Mo-doped nonpolar orthorhombic Hf₀.₅Zr₀.₅O₂ (Pbcn) with 12.5% Mo and 6.25% compensating vacancies, both as fractions of the cation sites, zero stress, one Zr₁₄Hf₁₂Mo₄O₆₄ special quasirandom structure (SQS) | r2SCAN+rVV10 | average AIM (Bader) charge of Mo 2.87 e | average AIM (Bader) charge of Hf 2.73 e | average AIM (Bader) charge of Zr 2.68 e | average AIM (Bader) charge of O -1.28 e